First-principles data

compound  system  functional  remark  Mo-C distance in the transition state (breaking bond) [Å]  magnitude of the transition state's imaginary frequency (rigid slab) [cm-1]  net Bader charge on the adsorbate in the transition state [e]  zero-point correction to the forward barrier [eV]
the reaction Mo(CO)6* → Mo(CO)5* + CO* on Mo(321) precovered with 10.8 O per nm²  1.67 nm² cell  rev-vdW-DF2  the layer rearranges into a higher form than its reference, and a lower one may exist  2.71  18  -3.16  -0.13